DFT results

At the HISS level, an O vacancy with added NH near the interface of amorphous HfO2 on amorphous In2O3 (2.4 Å into the amorphous In2O3 from interface 1) (remark: one site in one model; a lower structure may be missing; the passivant doesn't stay bonded at the defect; the defect moves or rebonds away from this site; not checked against measurements) shows a binding energy relative to an isolated NH radical (positive if bound) with the Fermi level at midgap of amorphous In₂O₃ of 3.19 eV.
At the HSE06 level, a V_O–NH complex near the a-Al₂O₃/β-Ga₂O₃(2̄01) interface (distance from interface 1 into the amorphous Al₂O₃: 1.1 Å) (remark: one site in one model; not checked against measurements) shows a binding energy (positive if bound) relative to a free NH radical, charge 0 before and after of 7.10 eV and a binding energy (positive if bound) relative to a free NH radical (Fermi level at the CBM of β-Ga2O3) of 7.10 eV.
At the HSE06 level, an As vacancy with added NH near the interface of Al2O3 on cation-terminated In0.5Ga0.5As(001) (2.0 Å below interface 1 on the In₀.₅Ga₀.₅As side, top Al₂O₃/cation-terminated In₀.₅Ga₀.₅As(001) interface) (remark: one site in one model; includes a wider rearrangement of the stack; not checked against measurements) shows a binding energy (positive if bound) relative to a free NH radical, charge +1 before and after of 4.70 eV, a binding energy (positive if bound) relative to a free NH radical, charge 0 before and after of 4.13 eV, a binding energy (positive if bound) relative to a free NH radical, charge -1 before and after of 3.88 eV, a NH removal energy to a free NH radical with EF at the In₀.₅Ga₀.₅As valence-band maximum of 4.70 eV, an energy to remove the bound NH as a free radical, with EF at mid-gap of In₀.₅Ga₀.₅As of 4.70 eV and a binding energy (bound if positive) w.r.t. the free NH radical, n-type limit with EF at the CBM of In₀.₅Ga₀.₅As of 4.70 eV.
At the HISS level, a regular Si-Si bond with added NH near the interface of SiO2 on Si(001) (0.2 Å into the amorphous SiO2 from interface 2) (remark: one site in one model; a lower structure may be missing; not checked against measurements) shows a binding energy (positive if bound) relative to a free NH radical, charge 0 before and after of 4.53 eV, an energy released on binding a free NH radical, EF at the VBM of Si of 4.53 eV, a NH binding energy vs. the free radical, positive when bound, EF at Si mid-gap of 4.53 eV and a ΔEb (positive if bound) vs. free •NH, EF = Ec of Si of 4.53 eV.
At the HISS level, a Se vacancy with added NH near the interface of amorphous HfO2 on monolayer WSe2 (within 1L WSe₂, 1.6 Å away from interface no. 1) (remark: one site in one model; the passivant doesn't stay bonded at the defect; not checked against measurements) shows a binding energy (positive if bound) relative to a free NH radical, charge -2 before and after of 5.52 eV and a binding energy (positive if bound) relative to a free NH radical (Fermi level at the CBM of monolayer WSe2) of 5.52 eV.